[the study of adsorption in HSE06+D4 (starting from r2SCAN's structures)] (10-11) Pd3Se2 surface (space group R32, rhombohedral): C adsorption energy (HSE06+D4) = 3.65 eV, energy of adsorption of CH3 from the D4-corrected HSE06 hybrid functional = 0.98 eV, HSE06-D4 adsorption energy of C relative to that of CH3 = 2.67 eV
[the study of adsorption in HSE06+D4 (starting from r2SCAN's structures)] Ge3P4 (space group P-43m), (100) surface (remark: at this coverage): C adsorption energy (HSE06+D4) = 4.68 eV
[the study of adsorption in HSE06+D4 (starting from r2SCAN's structures)] (001) BaIr2Zn2 surface (space group I4/mmm, tetragonal): C adsorption energy (HSE06+D4) = 0.73 eV, O adsorption energy (HSE06+D4) = -0.68 eV, HSE06+D4 adsorption energy difference (C minus O) = 1.41 eV
[the study of adsorption in HSE06+D4 (starting from r2SCAN's structures)] (11-20) CuPt-ordered Ga0.5Al0.5As surface: C adsorption energy (HSE06+D4) = 4.07 eV